| formula | space group | system | theory | remark | result |
|---|---|---|---|---|---|
| Sc4NiPt2Cu | No. 166 | - | r2SCAN | - | calculated band gap 0.00 eV |
| Sc6TeO12 | R-3 | - | HSE06 | - | calculated Eg^dir 5.533 eV |
| ordered In0.75Al0.25Sb | No. 10 | - | OFR2 | - | DOS near EF (about ±0.2 eV) 0.611 states/eV per atom |
| Heusler-type trimanganese silicide | - | +1% biaxial strain in the (001) plane, other dimensions held | PBEsol | doubtful | mean nearest-neighbour (NN) spacing 2.426 Å; shortest Mn–neighbor distance in the first coordination shell 2.426 Å; longest center-to-vertex distance in the Mn coordination polyhedron 2.426 Å |
| SrMgSi4 | P6/mmm | - | rSCAN | doubtful: it includes the strain energy of another functional's geometry | E_form -0.06 eV atom⁻¹ |
| Ni2PtCu4Al3 | No. 156 | - | BEEF-vdW | - | DOS near EF (about ±0.2 eV) 0.423 states/eV per atom |
| GaBN2 | No. 115 | +2% uniaxial strain along [110] | HSE06 | - | ⟨ε⊥⟩ -0.550 % |
| Sn3CGe2 | No. 115 | - | r2SCAN | - | DOS near EF (about ±0.4 eV) 0.122 states/eV per atom |